Simulation summary

PBEsol gives perovskite KTaO3 ((110) film at 0% biaxial strain, space group Pm-3m, pseudocubic axes a ≤ b) (remark: the same calculation in r2SCAN+rVV10 missed its lab check; r2SCAN+rVV10 missed a lab check of how strain shifts anatase's soft mode; the soft mode is very sensitive to the pseudopotentials) a frequency of the a-polarised soft phonon of 72 cm⁻¹, a b-axis soft-mode frequency of 72 cm⁻¹, a soft-mode wavenumber along c of 74 cm⁻¹, a ratio of the soft-mode dielectric strength to the ionic permittivity along a of 0.97, a fraction of the b-axis ionic permittivity due to the soft mode of 0.97 and a soft-mode share of the c-axis lattice permittivity of 0.97.
ωB97M-V//r²SCAN+rVV10 gives Ta(NtBu)(NEt2)3 adsorbed on fluorinated β-Ga2O3(010), with 2.9 terminal F and 8.7 bridging F per nm² (coverage 0.49 per nm², intact) (remark: not checked against measurements; the surface is metastable, as it has a lower form) a binding energy to the surface (negative if bound) of -3.31 eV.